- vacancy V_W in free-standing ML 2H-WS2 (2% tensile biaxial strain): r2SCAN+rVV10 charge state with the lowest formation energy at midgap EF 0.00 e
- free-standing hexagonal BN monolayer with one N atom replaced by Si: dielectric-dependent range-separated hybrid r2SCAN charge state with the lowest formation energy at midgap EF 0.00 e, maximum stable charge state 1 e, smallest stable q (signed) -1 e
- free-standing 2H-WSe2 monolayer with an adsorbed Mg atom: r2SCAN+rVV10 charge state with the lowest formation energy at midgap EF 0.00 e
- free-standing 2H-phase MoS2 monolayer with one S atom replaced by N2: rev-vdW-DF2 charge state with the lowest formation energy at midgap EF 0.00 e
- free-standing 2H-phase MoSe2 monolayer with one Se atom replaced by NH: dielectric-dependent range-separated hybrid r2SCAN charge state with the lowest formation energy at midgap EF 0.00 e, only stable defect charge 0.00 e
- Te-site Sb in free-standing 2H-MoTe2 single layer: r2SCAN+rVV10 charge state with the lowest formation energy at midgap EF -1 e